{"compound": "Be₁₀Mn₄MgAs₁₀", "space_group": "C2/m", "system": "temperature: 300", "method": "Boltzmann equation in r²SCAN", "average frequency-normalised phonon broadening at 300 K at the r2SCAN level [%]": 1.8}
{"compound": "Ag", "system": "(331) surface", "method": "r2SCAN", "work function [eV]": 4.14, "experimental value": "Ag (fcc, Fm-3m): work function = 4.26 eV"}
{"compound": "GaHg₂AgS₄", "space_group": "I-42m", "method": "HSE06 with spin-orbit coupling", "offset of the lowest direct bandgap above the fundamental bandgap (HSE06 hybrid functional with spin–orbit interaction) [eV]": 0.00, "spin–orbit lowering of the HSE06 gap Eg [eV]": 0.01}
{"compound": "Zr4Al3C6", "space_group": "P63/mmc", "method": "r²SCAN, with independent particles", "extinction coefficient k of the film at 248 nm": 1.70, "refractive index n of the film at 248 nm": 2.72}
{"compound": "BeTa₂B₂", "space_group": "P4/mbm", "system": "(221) surface", "method": "r2SCAN", "E_surf [J/m²]": 3.10}
{"compound": "PbZr₃", "space_group": "Pm-3m", "method": "r²SCAN+rVV10", "shear modulus [GPa]": 35, "Young's modulus [GPa]": 93}
{"compound": "Zr2Nb3Co4CuSn5", "space_group": "I-4m2", "system": "temperature: 300", "method": "Boltzmann equation in PET-MAD, on a structure that the potential relaxed and DFT didn't", "average κL at 300 K (MLIP, BTE) [W/m-K]": 11.88, "κL along the highest-κL direction (BTE, MLIP, 300 K) [W/m-K]": 14.36, "phonon thermal conductivity κph in the direction where it is lowest, from the Boltzmann equation with an ML potential at 300 K [W/m-K]": 6.91, "anisotropy factor κ_lat(max)/κ_lat(min) at T = 300 K from the BTE with MLIP force constants": 2.08, "direction-averaged LTC in the isotopically pure limit at 300 K (MLP-based phonon BTE) [W/m-K]": 12.18, "average phonon linewidth-to-frequency ratio at 300 K from the Boltzmann transport equation with a machine-learned interatomic potential [%]": 0.66}
{"compound": "GaLiGe₂P₄", "space_group": "I-42m", "system": "temperature: 300", "method": "r²SCAN+rVV10", "lattice thermal conductivity κL in the c direction at 300 K from the phonon BTE with the r2SCAN functional [W/m-K]": 28.29, "κL enhancement of the isotopically pure crystal over natural abundance at 300 K in r2SCAN with van der Waals interactions [%]": 6.4}
{"compound": "Ac₄Si₃", "space_group": "I-43d", "method": "r2SCAN", "density ρ [g/cm3]": 7.11, "decomposition energy ΔEd (compound minus competing phases) [meV atom⁻¹]": -41, "cohesive energy per atom [eV/atom]": 4.67, "N(EF) [per eV per atom]": 0.01}
{"compound": "MoLi₄O₅", "space_group": "P-1", "method": "r²SCAN+U", "shear modulus [GPa]": 57, "Young's modulus [GPa]": 140}
{"compound": "MgP₂", "space_group": "Pna2₁", "method": "G0W0@r²SCAN", "calculated spin-orbit-corrected G0W0 minimum direct gap [eV]": 2.56, "calculated energy difference between the lowest direct and fundamental quasiparticle gaps (G₀W₀ including spin–orbit coupling) [eV]": 0.26}
{"compound": "YCa₃O₄", "space_group": "Cmmm", "system": "(100) surface", "method": "r2SCAN", "E_surf [J/m²]": 0.67}
{"compound": "Tm₁₁S₁₄", "space_group": "C2/m", "method": "r2SCAN", "rms Fermi velocity [10⁵ m/s]": 4.84, "intermediate-to-minimum plasma frequency ratio": 3.4}
{"compound": "Te₄Se", "space_group": "P3₁21", "method": "r²SCAN+rVV10", "magnetic moment per atom [μ_B/atom]": 0.00}
{"compound": "Zn₂HgTe₃", "space_group": "Cc", "method": "AMSET (on r²SCAN's bands)", "electron mobility (μe) in the PD [cm²/(V s)]": 1002.1, "μp in the photodiode [cm²/(V s)]": 55.7}
{"compound": "Sn₄GaDy₃", "space_group": "P-6", "method": "r2SCAN", "r2SCAN square-wire resistivity ρ (w = 8 nm, T = 300 K) [μΩ-cm]": 56.9}
{"compound": "Sc₂Cu₃LaO₆", "space_group": "P-62m", "method": "r2SCAN", "density ρ [g/cm3]": 5.10, "cohesive energy per atom [eV/atom]": 5.92}
{"compound": "PdIBr", "space_group": "I-4", "system": "temperature: 300", "method": "r2SCAN", "r2SCAN Boltzmann-transport lattice thermal conductivity κl along the best-conducting direction at 300 K [W/m-K]": 1.38, "directionally averaged lattice thermal conductivity κl at 300 K for a monoisotopic composition (Peierls–Boltzmann equation, r2SCAN) [W/m-K]": 0.84, "four-phonon (4ph) share of scattering among the phonons responsible for heat transport at 300 K from the Peierls–Boltzmann equation in r2SCAN [%]": 20.7, "phonon mean free path at which the normalized cumulative κL reaches 0.5 (BTE with r2SCAN, T = 300 K) [nm]": 7.5, "r2SCAN phonon thermal conductivity in the a direction at 300 K from Boltzmann transport theory [W/m-K]": 0.57, "κL along b at 300 K (r2SCAN, phonon BTE) [W/m-K]": 0.57}
{"compound": "Pt₃Ca₂O₈", "space_group": "R-3m", "system": "temperature: 300", "method": "Boltzmann equation in the hybrid HSE06", "orientationally averaged κph at T = 300 K from the BTE with HSE06 force constants [W/m-K]": 30.02, "κL along the lowest-κ direction at 300 K (HSE06, BTE) [W/m-K]": 16.40, "ratio of maximum to minimum directional lattice thermal conductivity at 300 K from the Boltzmann transport equation with HSE06": 2.25, "mean ratio of phonon linewidth to phonon frequency at 300 K from the Boltzmann equation with HSE06 force constants [%]": 0.61, "ratio of coherences' conductivity κC to total lattice thermal conductivity at 300 K (Boltzmann equation, HSE06) [%]": 0.72}
{"compound": "PdGe₂O₆", "space_group": "P-31m", "method": "r2SCAN", "magnetic moment per atom [μ_B/atom]": 0.00}
{"compound": "WTi₅O₁₃", "space_group": "P-1", "method": "HSE06", "cell volume per atom [Å3/atom]": 10.5}
{"compound": "Tl₆ZnRb₆Ge₆", "space_group": "R-3", "method": "PBEsol", "magnetic moment per atom [μ_B/atom]": 0.00}
{"compound": "trirutile Ta₂ZnO₆", "method": "r²SCANh", "calculated bandgap energy [eV]": 4.31, "experimental value": "Ta2ZnO6 (Pbcn): band gap = 4.36 eV"}
{"compound": "Zn₂HgCu₂Si₂Te₈", "space_group": "P-4", "system": "temperature: 600, bands: hse06, carriers: holes, doping: 19", "method": "strained cells' stresses (r²SCAN)", "longitudinal modulus M passed to AMSET [GPa]": 70}